Calculated properties

SrS3 in Aea2, As on S's site, site 4a at 0 0 0.46, in the growth that favours it most by r2SCAN+rVV10 with HSE06 band edges (remark: further charges may be stable) => E_form (EF at midgap) 0.61 eV
CdPdF6 in R-3, Li on Cd's site, in the growth that favours it most by r2SCAN with HSE06 band edges (remark: further charges may be stable) => E_form (EF at midgap) 0.84 eV
Sr3(BO3)P in P63/mmc, N on O's site, in the growth that favours it most by r2SCAN with HSE06 band edges (remark: further charges may be stable) => E_form (EF at midgap) 0.97 eV
yttrium gold antimonide Y₃Au₃Sb₄ in I4̄3d, No. 220, yttrium-on-gold antisite defect (Y_Au), in the growth that favours it most by r2SCAN with HSE06 band edges => E_form (EF at midgap) 4.85 eV
B₂AsP in P4̄m2, No. 115, phosphorus self-interstitial (Pᵢ), in the growth that favours it most by r2SCAN with HSE06 band edges => E_form (EF at midgap) 7.13 eV
α-PbO2-type GeO₂, gallium-on-germanium substitution (Ga_Ge), in the growth that favours it most by r2SCAN with HSE06 band edges (remark: further charges may be stable) => E_form (EF at midgap) 1.01 eV
ZnAl2S4 in Fd-3m, Al on Zn's site, in the growth that favours it most by r2SCAN with HSE06 band edges => E_form (EF at midgap) -0.78 eV
hafnium sulfide HfS₃ in P2₁/m, No. 11, chlorine-on-sulfur substitution (Cl_S), site 2e at 0.74 0.25 0.45, in the growth that favours it most by r2SCAN+rVV10 with HSE06 band edges (remark: further charges may be stable) => E_form (EF at midgap) 0.74 eV
Bi₂Si₃O₉ in P6₃/m, No. 176, oxygen vacancy defect (Vac_O), site 6h at 0.06 0.81 0.25, in the growth that favours it most by r2SCAN with HSE06 band edges (remark: further charges may be stable) => E_form (EF at midgap) 3.43 eV
yttrium bismuth oxide Y₃BiO₃ in C2/m, No. 12, tellurium-on-bismuth substitution (Te_Bi), in the growth that favours it most by r2SCAN with HSE06 band edges => E_form (EF at midgap) 0.17 eV
ordered MgSe₀.₂S₀.₈ in I4/mmm, No. 139, fluorine-on-sulfur substitution (F_S), site 4e at 0 0 0.1, in the growth that favours it most by r2SCAN with HSE06 band edges => E_form (EF at midgap) 0.25 eV
Sr₇ZrB₆O₁₈ in R3̄, No. 148, beryllium-on-boron substitution (Be_B), in the growth that favours it most by r2SCAN with HSE06 band edges => E_form (EF at midgap) 1.07 eV